Task: estimate the optPBE-vdW result for Zn$_2$SiGeP$_3$Sb (No. 1).
Answer: hole effective mass (harmonic mean over directions) 0.175 m_e

Q: What does HSE06 give for the (100) surface of Sr2RuCuO6 (I4/m) (5.2 Å film)?
A: The calculated bandgap is 1.2 eV.

Q: What does r2SCAN+rVV10 give for a substitutional As impurity at the Co site (As$_{\mathrm{Co}}$) in Co$_2$AlSi$_2$ (No. 164) (dopant: As, 8.33%)?
A: The average DOS within approximately ±0.4 eV of the Fermi level is 0.256 states/eV per atom.

Q: What does PET-OMat-S (machine-learned potential) give for a substitutional Sr impurity at the Lu site (Sr$_{\mathrm{Lu}}$) in M'-LuTaO$_4$ (No. 13) (1 out of 4)?
A: The substitutional energy is 4.1 eV.

Q: What does PBEsol give for a (10-10)-cut slab of CaLa$_2$Te$_3$ (thickness ≈ 12 Å, indexed as {211} in the underlying cubic cell)?
A: The work function is 3.2 eV.

Q: What does BLYP give for the (100) surface plane of Ga$_3$Al$_2$P$_4$Sb (No. 44) (film 7.9 angstroms in thickness) (remark: doubtful: it includes the strain energy of another functional's geometry)?
A: The surface formation energy is 0.5 J/m2.

Q: What does r²SCAN give for a (110) film of Zr3Ag5 (about 7 Å thick)?
A: The work function is 4.1 eV.

Task: estimate the BEEF-vdW result for Sr$_3$Zn$_2$Sn$_4$ (No. 12) (remark: doubtful: it includes the strain energy of another functional's geometry).
Answer: formation energy -0.5 eV/atom

Task: estimate the rVV10 result for a neutral S vacancy (next to 1 Hf and 2 V) in Hf2VSnS8 (P2/m) (36-atom cell, from the pure elements).
Answer: formation enthalpy 1.2 eV

Task: estimate the HSEsol result for a (100)-cut slab of Sc$_2$Ni$_6$Si (thickness t ≈ 8 Å (ordered-cell indices), Pt substitution at the outermost Ni sites).
Answer: work function 4.6 eV

Task: estimate the HSE06 result for Sb substituting for Se (site 6 of 6) in HfZrPtSe6 (P3m1) (1 in 24) (remark: doubtful: it includes the strain energy of another functional's geometry).
Answer: substitutional energy 0.9 eV

Task: estimate the r²SCAN result for a neutral Sc vacancy in Sc4CdZnO8 (F-43m) (28-atom cell, from the pure elements).
Answer: formation enthalpy 14.0 eV